Within DFT-HSE06, Ag<sub>2</sub>CuAl (space group Imm2, orthorhombic) is found to have a D(E) averaged from about 0.2 eV below to about 0.2 eV above E<sub>F</sub> of 0.223 states/eV per atom and a mean magnitude of the group velocity on the Fermi surface of 12.67 10⁵ m/s.
Within DFT-PBEsol, Ba<sub>2</sub>MgIn<sub>3</sub> (space group Cm, monoclinic) (ε<sub>biax</sub> = -0.75% in the (001) plane) is found to have a D(E) averaged from about 0.2 eV below to about 0.2 eV above E<sub>F</sub> of 0.574 states/eV per atom, an elastic strain energy of 0.733 meV atom⁻¹ and a half-trace of the in-plane stress tensor (compression negative) of -0.545 GPa.
Within r2SCAN+SOC, W2IrCuAl2 (space group F222) is found to have a D(E) averaged from about 0.2 eV below to about 0.2 eV above E<sub>F</sub> of 0.365 states/eV per atom.
MoIr<sub>2</sub>CuAl<sub>4</sub> (space group P4mm, tetragonal) was studied in MS-PBEl, where its D(E) averaged from about 0.2 eV below to about 0.2 eV above E<sub>F</sub> equals 0.407 states/eV per atom, its spin polarization near the Fermi level equals 25.66 % and its maximum atom-resolved spin moment equals 0.611 Bohr magnetons.